formula; space group; case; theory; remark; result
Si(110) surface with all other sites capped by H; -; "band of the bend of OH bonded to Si (mixed with the Si-O stretch of OH bonded to Si; motion of the slab's own bonds; one mode per cell) at the reacting site after the step H2O(g) → OH* + H* (at two bonded surface atoms (bare Si and bare Si)), cell area 1.3 nm²"; r2SCAN+rVV10; the product may have lower forms; share of the named motion in the band 48 %
RuOF₄ + H₂O₂ → RuO(OOH)F₃ + HF (gas-phase protonolysis); -; -; ωB97X-D3(BJ); -; "Ru-O distance (new bond in the first product) 1.86 Å; Ru-O Mayer bond order (new bond in the first product) 1.05; Hirshfeld charge on the Ru in the first product 0.94 e; H-F distance (new bond in the second product) 0.93 Å; H-F Mayer bond order (new bond in the second product) 0.97"
reaction Al(N(CH3)2)(iPr-amd)* → Al(iPr-amd)* + N(CH3)2* on Al-terminated NiAl(100); -; iPr-amd: N,N'-diisopropylacetamidinate; RPBE//rev-vdW-DF2; -; activation barrier from the adsorbed reactant 1.04 eV
intermediate 1 for oxidative attack of H₂O₂ on the In-P bond of In(OH)₂(H₂O)-PH₂ (InP model cluster) in aqueous solution; -; "4 further explicit waters, etchant at 1 mol/L, multistep oxidation; at this point: with the bond whole and no new group other than water on the metal after the oxidant has split"; B3LYP-D4/C-PCM; -; In-P distance (bond to the leaving group) 2.561 Å
hydroxylated monoclinic ZrO2(-111), with 4.5 bridging OH per nm²; -; "C atom (bonded to 3 H and C; one of 3 alike) of intact adsorbed NEt3, coverage 0.75 per nm²"; PBEsol ΔSCF on r2SCAN+rVV10 geometries; not checked against measurements; core-level C 1s binding-energy shift (relative to C bonded to 3 H and C in gaseous NEt3) -0.41 eV
a 6-atom Rh cluster on β-Si3N4(10-10) with 4.5 NH2 and 4.5 NH per nm²; -; lowest form found, unreacted with the surface; HSE06+D3(BJ)//r2SCAN+rVV10; "the same calculation in r2SCAN+rVV10 missed its lab check; may include a change of the surface itself; an atom lies within the surface"; "binding energy per atom against free atoms (positive if bound) 3.05 eV; energy to split into adsorbed clusters of 4 and 2 atoms 2.66 eV"
pyridine adsorbed on α-quartz SiO2(10-10) with 7.6 vicinal silanols per nm²; -; adsorbed as the whole molecule, 0.76 per square nanometre; r2SCAN+rVV10; -; "net Bader charge on the adsorbate 0.10 e; vacuum level shift on adsorption -0.85 eV"
extra Ni atom in borophosphosilicate glass with 3 B and 2 P per 14 Si; -; +2 charge state, Fermi level at the middle of the gap, averaged over supercells using the most stable site in each; DD-PBE0 on r2SCAN geometries; "not checked against measurements; the glass is a bond-switching model"; solution energy (against a free Ni atom) -2.56 eV
the gas-phase oxidative addition Mo(EtCp)2 + NH3 → MoH(EtCp)2(NH2); -; -; PBE0-D3(BJ)//ωB97X-D3(BJ); the same calculation in ωB97M-V missed its lab check on activation energies; activation enthalpy at 298 K (from separated reactants, triplet path) 153.3 kJ/mol
reactant complex (RC) for In(CH₃)₃ + CH₃C(O)OH → In(CH₃C(O)O)(CH₃)₂ + CH₄ (protolysis, gas phase); -; singlet state; ωB97X-D3(BJ); -; "In-C distance (bond that the reaction breaks) 2.20 Å; In-C Mayer bond order (bond that the reaction breaks) 0.90; H-O distance (bond that the reaction breaks) 0.98 Å; H-O Mayer bond order (bond that the reaction breaks) 0.91; In-O distance (bond that the reaction forms) 2.39 Å; In-O Mayer bond order (bond that the reaction forms) 0.20"
amorphous oxide with a metal composition of In:Ga:Zn = 1:1:4; -; O atom (bonded to 4 Zn at 1.89 to 2.41 Å), defect-free quenched configuration #6; r2SCAN with semicore states; "such values missed their lab check; a learned potential made the glass"; quadrupole coupling C_Q of ¹⁷O 2.00 MHz
wurtzite AlN; P63mc; Mg on Al's site next to Zn on Al's site, charge -1, spin 1/2, about Cs symmetry, nucleus: Zn with 4 N at 1.97 to 2.11 Å, part of the defect, 2.11 Å from the atom with the most spin; HSE06; the isotropic part lacks core polarization; "principal ⁶⁷Zn hyperfine value (smallest in size) -29.1 MHz; principal ⁶⁷Zn hyperfine value (middle in size) -53.7 MHz; principal ⁶⁷Zn hyperfine value (largest in size) -57.2 MHz"
La₂O₃(0001) (hexagonal, hydroxylated, 10.0 OH/nm²); -; "band of the bend of OH bonded to Hf and two La (the highest in wavenumber of 3 such; one mode per cell) at the reacting site after the step O-H* + HfCl4 → O-HfCl3* + HCl, cell area 1.2 nm²"; PBEsol; "such values missed their lab check in r2SCAN+rVV10; one of several forms of this termination; the product may have lower forms"; harmonic wavenumber 818 cm-1
3C-silicon carbide; -; B-B pair (BSi–BC), 3C polytype, charge -1, C3v symmetry, atom: the defect's B nearest to Si, with 3 Si and 1 B as neighbours; r2SCAN; -; "on-site force constant (stiffest axis, with all other atoms held) 24.3 eV/Å²; on-site force constant (middle axis, with all other atoms held) 24.3 eV/Å²; on-site force constant (softest axis, with all other atoms held) 11.8 eV/Å²"
gas-phase abstraction Ni(Me-amd)2 + CH3 → Ni(CH3NC(CH3)NCH2)(Me-amd) + CH4; -; Me-amd: N,N'-dimethylacetamidinate; r2SCAN-D4//ωB97X-D3(BJ); "the same calculation in ωB97M-V missed its lab check on transition metals' reaction enthalpies; spin-contaminated"; reaction enthalpy at 298 K -87.7 kJ/mol
clean Si(001)-(2×1) under +3.0% biaxial strain; -; neutral Ga atom on Si's site, 2.51 nm² surface cell; rev-vdW-DF2//r2SCAN+rVV10; "r2SCAN+rVV10 missed its lab check; a bare dimer is flat rather than buckled in some state; a structure isn't fully relaxed; includes a rearrangement of the surface; on this stretched face a flat dimer may be lower; the reference has a trapped carrier, so it depends on that one's depth"; "segregation energy from the ninth atomic layer to the third atomic layer (under a dimer row) (negative if favourable) -0.64 eV; segregation energy from the ninth atomic layer to the fourth atomic layer (under a dimer row) (negative if favourable) -1.02 eV"